r2SCAN+rVV10 predicts that R-3m PdCoO2(01-15) on R3m InSe(0001) (remark: this method failed a lab check: work of separation) has an interfacial work of separation of 1.06 J/m2. r2SCAN+rVV10 predicts that Bi(0001) on YF3(111) (β-YF3 structure) (remark: this method failed a lab check: a work of adhesion's change between two substrates) has an interfacial work of separation of 0.28 J/m2, a metal–substrate work of adhesion Wa (not exceeding 2σ_metal) of 0.28 J/m2 and a wetting angle θ of 95 degrees. r2SCAN+rVV10 predicts that Pm-3m TmIn3(100) on P63/mmc Ti(10-10) has an interfacial work of separation of 2.90 J/m2, a minimum atom–atom distance between film and substrate of 2.72 Å and a ΔΦ (TmIn3 relative to Ti) of 0.31 eV. r2SCAN+rVV10 predicts that SnO(001) with a Pt(001) overlayer (remark: this method failed its lab check) has an interfacial work of separation of 2.59 J/m2, a metal–substrate work of adhesion Wa (not exceeding 2σ_metal) of 2.59 J/m2 and a wetting angle θ of 88 degrees. r2SCAN+rVV10 predicts that the rhombohedral GeTe(11-20)/orthorhombic Sc2S3(001) interface has an interfacial work of separation of 0.42 J/m2, a minimum atom–atom distance between film and substrate of 2.46 Å and an interface dipole potential of 0.09 eV. r2SCAN+rVV10 predicts that the cubic SrCl2(111)/tetragonal InGaSb2(100) [zincblende (110)] interface has an interfacial work of separation of 0.40 J/m2, a minimum atom–atom distance between film and substrate of 2.38 Å and an interface dipole potential of -0.36 eV. r2SCAN+rVV10 gives P63/mmc Ti(0001) on F-43m TiPtSn(110) (remark: this method failed a lab check: work of separation) an interfacial work of separation of 3.95 J/m2. r2SCAN+rVV10 predicts that PbWO4(101) with a Pt(111) overlayer (remark: this method failed a lab check: a work of adhesion's change between two substrates) has an interfacial work of separation of 0.74 J/m2, a metal–substrate work of adhesion Wa (not exceeding 2σ_metal) of 0.74 J/m2 and a wetting angle θ of 130 degrees. r2SCAN+rVV10 gives the rhombohedral Sb(0001)/rhombohedral KHoS2(10-11) interface (remark: this method failed a lab check: work of separation) an interfacial work of separation of 0.25 J/m2. r2SCAN+rVV10 gives the trigonal Ge2Sb2Te5(0001)/cubic BaF2(111) interface an interfacial work of separation of 0.30 J/m2, a minimum atom–atom distance between film and substrate of 3.50 Å and an interface dipole potential of 0.09 eV. r2SCAN+rVV10 predicts that TaC(110) with an Al3Sc(111) overlayer has an interfacial work of separation of 3.73 J/m2, a metal–substrate work of adhesion Wa (not exceeding 2σ_metal) of 3.00 J/m2, a wetting angle θ of 0 degrees and an equilibrium interfacial distance d0 of 1.92 Å. r2SCAN+rVV10 predicts that the orthorhombic ScAlN2(010) [wurtzite (10-10)]/tetragonal BaAu2O4(100) interface has an interfacial work of separation of 2.70 J/m2, a minimum atom–atom distance between film and substrate of 2.10 Å and an interface dipole potential of -1.57 eV. r2SCAN+rVV10 gives the cubic TiN(100)/cubic RuTe2(100) interface (remark: this method failed a lab check: work of separation) an interfacial work of separation of 0.77 J/m2. r2SCAN+rVV10 gives the orthorhombic Cr3C2(001)/hexagonal Ti2AlC(0001) interface an interfacial work of separation of 4.93 J/m2, a minimum atom–atom distance between film and substrate of 2.17 Å and a ΔΦ (Cr3C2 relative to Ti2AlC) of 0.02 eV. r2SCAN+rVV10 gives the tetragonal WB(001)/monoclinic La2SiO5(010) interface (remark: this method failed a lab check: work of separation) an interfacial work of separation of 1.02 J/m2. r2SCAN+rVV10 gives the monoclinic SrBiO3(010)/cubic LiAlSi(110) interface an interfacial work of separation of 3.07 J/m2, a minimum atom–atom distance between film and substrate of 1.69 Å and an interface dipole potential of 0.31 eV.